Computed values

With DFT (r2SCAN), we obtain for AlPd4Sc5 (P4/mmm) an E_form of -0.8 eV/atom.